[LDA] perovskite modification of LaScO₃, (001) film at -1% biaxial strain, space group P21/m, pseudocubic axes a ≤ b (remark: the same calculation in r2SCAN+rVV10 missed its lab check; r2SCAN+rVV10 missed a lab check of how strain shifts anatase's soft mode): soft-mode frequency along the a axis = 167 cm-1, soft-mode frequency (E ∥ b) = 146 cm-1, ω_soft (E ∥ c) = 167 cm-1, soft-mode fraction of the ionic dielectric constant along a = 0.25, soft-mode share of the b-axis lattice permittivity = 0.57, ratio of the soft-mode dielectric strength to the ionic permittivity along c = 0.31
[HISS + transition-state theory with a kT/h prefactor] an O vacancy near the interface of amorphous Al2O3 on amorphous In3GaZn2O8, 2.2 Å into the amorphous Al2O3 from interface 1, total charge +2, reaction: H in the O vacancy + H on a nearby anion → the vacancy + H2 (remark: one path at one site in one model; the reactants have a lower arrangement; not checked against measurements): log10(kf/s⁻¹) with zero-point energy correction at 125 °C = 1.5, log10(kf/s⁻¹) with zero-point energy correction at 400 °C = 6.4
[PBE0-D3(BJ)//ωB97X-D3(BJ)] gas-phase dissociative ionization e⁻ + NHEt → C2H5⁺ + NH + 2 e⁻, parent molecule: ethylaminyl radical (remark: not checked against measurements): Eth (thermochemical, 0 K) = 11.51 eV
[PBE0-D3(BJ)//ωB97X-D3(BJ)] gaseous CH2SiH3, name: silylmethyl radical (remark: this method's mean absolute error is over its lab check's limit): adiabatic electron affinity = 0.91 eV
[r2SCAN+rVV10] tetragonal P42/nmc Hf₀.₅Zr₀.₅O₂ with Zn substituting 3.12% of the cation sites and charge-compensating vacancies on 1.56% of the O sites, stress-free, one quasi-random Zr16Hf15ZnO63 cell: effective coordination number of Zn = 3.6, mean Zn bond length = 1.970 Å, effective coordination number of Hf = 6.5, mean Hf bond length = 2.131 Å, effective coordination number of Zr = 6.6, mean Zr bond length = 2.152 Å
[ωB97M-V/SMD//B3LYP-D4] the aqueous oxidation of the Ga-As bond of Ga(OH)2(H2O)-AsH2 (a cluster model of GaAs) by H2O2, 3 further explicit waters, etchant at 1 mol/L, multistep oxidation (remark: this method missed its lab check; probably too high, as this functional overestimates saddles with a long O-O bond; includes the metal's uptake of water; the metal may hold too few waters): Gibbs energy of the first transition state relative to the separated reactants (As-O forms, O-O breaks and 2 H transfers, 25 °C) = 115.2 kJ/mol
[PBEsol ΔSCF on r2SCAN+rVV10 geometries] OH-terminated α-cristobalite SiO₂(101) bearing 4.9 single Si–OH groups per square nanometer, Cl atom (in Cl2HHf; bonded to Hf; one of 2 alike) of the adsorbed product of the step O-HfCl3* + H2 → O-HfHCl2* + HCl (earlier: HfCl4 binds at O-H and loses Cl as HCl), coverage 0.61 per nm² (remark: not checked against measurements; the product may have lower forms): ΔBE(Cl 2p3/2) vs. Cl bonded to Hf in HfCl₄(g) = -1.48 eV
[r²SCAN] Y:ZrO₂ (polar Pca2_1, 12.5% cation substitution, adjacent cation planes ⊥ a filled in sequence, compensating vacancies on 3.12% of O sites), stress-free, Zr28Y4O62 cell (remark: the polar phase is strongly distorted): a = 5.275 Å, lattice constant b = 5.125 Å, unit-cell edge c = 5.132 Å
[HISS] extra O atom at an interstitial site near the amorphous HfO₂/amorphous In₃GaZn₂O₈ interface, 0.4 Å into the amorphous In3GaZn2O8 from interface 1, bonded to 1 Hf + 1 O + 2 Zn at charge 0, bonded to 2 In + 2 Zn at charge -2 (remark: one site in one model; a metastable level in HSE06; not converged with the cell's size; the same calculation in HSE06 missed its lab check): (-1/-2) charge transition level above the VBM of amorphous In₃GaZn₂O₈ = 1.48 eV
[DD-PBE0 on HSE06 geometries] beta-Si₃N₄ (space group P6₃/m), interstitial N, charge -2, spin 1/2, about C1 symmetry, nucleus: N with 3 Si at 1.70 to 1.83 Å, 2.3 Å from the atom with the most spin (remark: this charge is never the stable one): a_iso(¹⁴N) = 6.48 MHz, dipolar hyperfine coupling T of ¹⁴N (A∥ = A_iso + 2T) = 5.04 MHz, ¹⁴N quadrupole coupling constant e²qQ/h = -2.11 MHz, net unpaired spin inside the atomic Voronoi polyhedron = 0.087 electrons
[ωB97X-D3(BJ)] transition state for the gas-phase addition reaction WOF₄ + H₂ → WH(OH)F₄, singlet path: breaking H–H bond length = 1.13 Å, Mayer BO (H-H, breaking) = 0.32, distance between the W and H atoms of the bond being made = 1.87 Å, Mayer's bond order for the nascent tungsten-hydrogen bond = 0.62, distance between the H and O atoms of the bond being made = 1.20 Å, Mayer's bond order for the nascent hydrogen-oxygen bond = 0.43
[r²SCAN] amorphous InGaZnO4 of low density (4.75 g/cm³), O atom (bonded to 1 In, 1 Ga and 1 Zn; 3.38 Å from the defect) at interstitial H (charge +1; as a hydroxyl; nearest metals Ga at 2.4 Å, In at 2.6 Å, Zn at 2.8 Å, Ga at 3.2 Å and Zn at 3.3 Å) (remark: not checked against measurements; a learned potential made the glass; without the cell's charged background, about 0.2 eV higher per unit of positive charge; with the core hole its sign may differ): initial-state O 1s core-level binding energy shift relative to the O average in the defect-free film = 0.48 eV, O 1s binding energy shift in the initial-state approximation, relative to the same atom without the defect = 0.09 eV
[r2SCAN+rVV10] 3-atom Mo cluster on TiN(111) capped by 1 ML F occupying the N sites of the following layer, lowest heaped or upright form (remark: an idealized termination): minimum intra-cluster Mo-Mo bond length = 2.15 Å, shortest distance to a surface F atom = 2.25 Å, net Bader charge of the cluster = 0.92 e, μ_spin(cluster), Hirshfeld = 1.0 Bohr magnetons, adhesion energy relative to the free cluster frozen in its supported geometry (positive = bound) = 1.38 eV
[ωB97M-V//ωB97X-D3(BJ)] gas-phase reaction of CuCl with SiH₃ to give atomic copper and SiH₃Cl (remark: this method missed its lab check on activation energies): doublet TS enthalpy relative to isolated reactants (T = 298 K) = -64.7 kJ/mol
[harmonic transition-state theory on optB88-vdW//rev-vdW-DF2] reaction NH* + O* → OH* + N* on Mo(110) (remark: the same calculation in rev-vdW-DF2 missed its lab check on barriers): lg(kf/s⁻¹) at 200 °C, site-normalised, unit coverages = -3.5, lg(kf/s⁻¹) at 300 °C, site-normalised, unit coverages = -0.6, lg(kf/s⁻¹) at 400 °C, site-normalised, unit coverages = 1.4, log10 kb (s⁻¹ per site, unit coverages) at 300 °C = 7.3
[r2SCAN+rVV10] WCl5 adsorbed on bare Ir(111), coverage 0.98 per nm², intact (remark: this method missed its lab check): electronic adsorption energy ΔE_ads, exothermic negative = -3.76 eV
[r2SCAN-D4//PBE0-D3(BJ)] gas-phase reaction Zr(OMe)3(OtBu) → Zr(OMe)2(OtBu) + OMe (remark: not checked against measurements): bond dissociation enthalpy (BDE) at 298 K = 443.1 kJ/mol
[optB88-vdW//rev-vdW-DF2] CCO* → C2* + O* on Ru(0001) precovered with 13.8 O/nm², 1.02 nm² cell (remark: the same calculation in rev-vdW-DF2 missed its lab check on clean surfaces' barriers): Ea from the adsorbed reactant = 4.47 eV, reverse Ea relative to isolated adsorbed products = 0.76 eV, difference in gas-referenced transition-state energy between the covered and clean surfaces (covered − clean) = 4.15 eV
[scalar-relativistic ωB97M-V] neutral V atom interacting with a neutral La atom in vacuum, lowest electronic state found, spin-unrestricted (remark: unlike r2SCAN's): net number of unpaired spins at a separation of 1.3 Å = 2, net number of unpaired spins at a separation of 1.4 Å = 2, net number of unpaired spins at a separation of 1.5 Å = 2, net number of unpaired spins at a separation of 1.6 Å = 2, net number of unpaired spins at a separation of 1.8 Å = 2
[HSE06//r2SCAN+rVV10] 4H-SiC(0001), with one H on each top Si atom, after replacing 6.1 H per nm² by F, reaction H(surface) + HF(g) → F(surface) + H2(g), 0.98 nm² cell (remark: r2SCAN+rVV10 missed its lab check on metals; on the hexagonally stacked one of this polytype's two terraces): average reaction energy from zero to this coverage = -1.14 eV, interval-averaged reaction energy (coverage from 3.1/nm² to the current coverage) = -1.12 eV
[RPBE on rescaled rev-vdW-DF2 geometries] O_Si in MoSi₂(112) (tetragonal phase, Si termination, depth 4.4 Å), O relaxes off the site (remark: the same calculation in rev-vdW-DF2 missed its lab check on pure metals): O_Si defect formation energy with chemical potentials from gas-phase H₂O minus H₂ for O and the elemental solid for Si = 3.87 eV
[r2SCAN+rVV10] vertical heterostructure of bottom MoSe₂ (AbA), middle WSe₂ (BaB) and top WSe₂ (AcA) monolayers, sites lettered from the bottom, anions in capitals, strained to a common lattice (remark: not checked against measurements): interlayer charge transfer (electrons moving from layer 1 up to layer 2) = -1.15 ×10¹² cm⁻², interlayer charge transfer (electrons moving from layer 2 up to layer 3) = 1.48 ×10¹² cm⁻²
[ωB97X-D3(BJ)] gaseous MoCl3(PMe3), name: trichloro(trimethylphosphine)molybdenum (remark: a ground state's spin is unsure): zero-point energy = 3.246 eV
[rev-vdW-DF2//r2SCAN+rVV10] amorphous TiO2 with 4.1 OH per nm², reaction MoCl5 → MoCl4* + Cl* at a full inhibitor layer of trimethoxy(propyl)silane (bound by Si(nPr)(OMe)3 + H* → SiC5H13O2* + CH4O; 2.0 per nm²), 1.46 nm² cell (remark: not checked against measurements; one patch of a glass that a learned potential made): ΔEr for forming the adsorbed products from the non-interacting reactants = -1.19 eV
[HSE06 on r2SCAN geometries] amorphous In-Ga-Zn-O (In:Ga:Zn = 5:1:6), In atom (neighbours O at 2.08, 2.12, 2.13, 2.18 and 2.20 Å; nearest metal Zn at 3.04 Å; 4.82 Å from the defect) at an O vacancy (charge +1; the missing O was bonded to 2 In and 2 Zn; nearest metals In at 2.0 Å, Zn at 2.1 Å, In at 2.2 Å, Zn at 2.6 Å and Ga at 3.6 Å) (remark: not checked against measurements; a learned potential made the glass; this method's Ga and In couplings were 30 to 70% too small in two measured radicals; the isotropic part lacks core polarization; this form is never the stable one in HSE06): isotropic ¹¹⁵In HFCC = 26.9 MHz, principal value of A(¹¹⁵In) with the smallest magnitude = 25.7 MHz, middle eigenvalue of the In-115 hyperfine matrix (ordered by magnitude) = 25.7 MHz, principal value of A(¹¹⁵In) with the largest magnitude = 29.4 MHz
[r2SCAN with HSE06 band edges] monoclinic HfO₂ (space group P2₁/c), substitutional N impurity at the O site, on the 4e site with 3 Hf + 1 O neighbours at a mean 2.19 Å, in the growth that favours it most, with chemical potentials relative to the elements of -1.03 eV for N and -4.13 eV for O (remark: an unsure finite-size correction; not checked against measurements): formation energy E_f of the defect with charge +5 for a Fermi level at the top of the valence band = -2.96 eV, formation energy E_f of the defect with charge +4 for a Fermi level at the top of the valence band = -2.78 eV
[PBEsol] Σ = 3 (552)/(112)[1-10] asymmetrical tilt boundary in CsCl-type IrAl (remark: not checked against measurements): ideal work of separation = 3.61 J/m2
[B2GP-PLYP-D3(BJ)//ωB97X-D3(BJ)] Mn(CO) + H⁻ channel of DEA to gaseous MnH(CO) (remark: not checked against measurements; spin-contaminated; a ligand is only loosely held, with no true bond): Eth (thermochemical, 0 K) = 1.37 eV
[B2GP-PLYP-D3(BJ)//ωB97X-D3(BJ)] gaseous ZrF(OH), name: fluoro(hydroxo)zirconium (remark: the singlet is spin-contaminated, so the true gap may differ much; a ground state's spin is unsure): singlet–triplet splitting ΔEST (singlet minus triplet, no ZPE) = 0.10 eV
[HSE06 on r2SCAN geometries] amorphous In-Ga-Zn-O (In:Ga:Zn = 2:3:1), O atom (bonded to 1 In and 2 Ga at 1.84 to 2.21 Å), defect-free, quenched sample 2 (remark: such values missed their lab check; a learned potential made the glass): ¹⁷O quadrupole coupling constant (C_Q) = 4.76 MHz
[r2SCAN-D4//ωB97X-D3(BJ)] gaseous CClBrI2, name: bromochlorodiiodomethane (remark: this method's mean absolute error is over its lab check's limit): IP_vert = 8.90 eV
[PBEsol] O-doped layered hexagonal Al₀.₇₅Sc₀.₂₅N, held flat, with O on 6.25% of anion sites and 2.08% of cation sites vacant for compensation, stress-free, one quasi-random Al35Sc12N45O3 cell (remark: not checked against measurements): E − Ewz = 83.6 meV per formula unit